DFT results

With r²SCAN on HSE06 geometries, we obtain for a vacancy on the O sublattice neighboring an Y-for-La substitution in A-lanthanum oxide (charge -1, spin 1/2, on the O site with 6 La at a mean 2.73 Å, about C1 symmetry, nucleus: La with 7 O at 2.35 to 2.83 Å, 3.84 Å from the atom with the most spin) (remark: this charge is never the stable one; the defect's images may have set the spin's place; the isotropic part lacks core polarization) a ¹³⁹La isotropic hyperfine coupling constant of -7.71 MHz and a b(¹³⁹La) (A∥ = a_iso + 2b) of 3.70 MHz.